Calculated properties

According to LAK ΔSCF on r²SCAN geometries, an O atom (neighbours Ga at 1.83 Å (which has 4 O), In at 2.03 Å (5 O), In at 2.26 Å (5 O); 2.41 Å from the defect) at interstitial H (charge -1; as H on metal; nearest metals Ga at 1.8 Å, In at 1.9 Å, Ga at 2.8 Å, In at 3.1 Å and In at 3.3 Å) in amorphous oxide with a metal composition of In:Ga:Zn = 2:2:1 (remark: not checked against measurements; a learned potential made the glass; usually not the lowest form at this charge; without the cell's charged background, about 0.2 eV higher per unit of positive charge) has an O 1s core-level shift (CLS) from the mean O binding energy in the pristine film of -0.91 eV.
According to HSE06 ΔSCF on r²SCAN geometries, the H_i-O_i complex in beta-silicon nitride in P6_3/m, hexagonal (charge +1, atom: O with 1 H at 0.98 Å and 1 N at 1.49 Å, part of the defect) (remark: such values missed their lab check) has an O 1s XPS chemical shift vs. O on the N site (q = +1) of 0.28 eV.
According to PBEsol ΔSCF on r²SCAN+rVV10 geometries, an O atom (in C4H12HfO4; bonded to C and Hf; O-C 1.40 Å, O-Hf 1.92 Å; one of 2 alike) of reacted Hf(OMe)4 (inserted into a surface Ge-Si bond) on H-terminated Si0.5Ge0.5(100)-(2×1) (one H per dimer atom) (coverage 0.82 × 10¹⁴ cm⁻²) (remark: not checked against measurements; one random arrangement of the alloy; other products may be lower) has an EB(O 1s) − EB(O 1s of O bonded to C and Hf in Hf(OMe)4 gas) of -0.43 eV.
At the HSE06 ΔSCF on r²SCAN geometries level, an O atom (neighbours Ga at 1.84 Å (which has 4 O), Ga at 1.87 Å (5 O), Zn at 2.02 Å (4 O)) in amorphous oxide with a metal composition of In:Ga:Zn = 1:1:2 (quenched sample no. 4, free of defects) (remark: not checked against measurements; a learned potential made the glass) shows an O 1s core-level shift (CLS) from the mean O binding energy in the pristine film of 0.01 eV.
At the r²SCAN ΔSCF level, Mg on Zn's site next to a vacancy of Zn in InGaZnO4 in P2/m (Ga and Zn ordered in rows, charge -2, atom: O with 2 Ga at 1.83 Å and 1 Mg at 2.08 Å, 2.1 Å from the defect) (remark: such values missed their lab check) shows an O 1s BE shift referenced to the same crystallographic site in the pristine host of -1.34 eV, a ΔEB(O 1s) relative to the perfect-crystal O site average of -1.07 eV, an initial-state term of ΔEB(O 1s) (defective minus perfect crystal, same site) of -1.59 eV and a final-state term of the O 1s CLS (referenced to the equivalent site in the defect-free bulk) of 0.25 eV.
According to PBEsol ΔSCF on HSE06 geometries, an added O atom (bonded to 1 H at 0.97 Å and 1 Si at 1.63 Å with an angle of 120°; 0.3 Å into the amorphous Si4O5N2 from the interface) at a Si dangling bond (backed by three Si, a model of the Pb1 centre) with added OH (charge 0; 0.1 Å into the amorphous Si4O5N2 from the interface) in a stack of Si4O5N2 on Si(001) (remark: atoms' shifts narrowly missed their lab check; one small model of the interface) has an O 1s XPS peak shift toward higher binding energy from the average position inside the amorphous Si4O5N2 before the defect is introduced of -1.35 eV, an O 1s binding energy shift due to initial-state effects, relative to the line averaged over the interior of the amorphous Si4O5N2 before the defect is introduced of -0.70 eV and a screening contribution to the O 1s binding-energy shift with respect to the average inside the a-Si4O5N2 without the defect of -0.65 eV.
According to LAK ΔSCF on r²SCAN geometries, an O atom (bonded to 2 Mo at 2.15 to 2.27 Å and 2 Hf at 2.17 to 2.21 Å; 1.6 Å into the monoclinic HfO2(010) from the electrode's outer plane) in a stack of monoclinic HfO2(010) between Mo(110) electrodes (remark: atoms' shifts narrowly missed their lab check; one small model of the interface; the shift's zero is unsure by a few tenths of an eV) has an O 1s binding energy shift relative to the average in monoclinic HfO2(010) at 3 to 5.5 Å from the metal of -0.36 eV.
At the HSE06 ΔSCF level, an added O atom (bonded to 1 Si at 1.59 Å and 1 Hf at 2.06 Å with an angle of 98°; 0.6 Å into the amorphous SiO2 from the interface) at interstitial O (charge -2; 0.6 Å into the amorphous SiO2 from the interface) in a stack of layer of (100)-oriented o-HfO2 with an amorphous SiO2 underlayer (remark: atoms' shifts narrowly missed their lab check; one small model of the interface; includes this model's interface dipole) shows a core-level O 1s binding-energy shift (relative to the mean line inside the orthorhombic HfO2 without the defect) of -1.10 eV.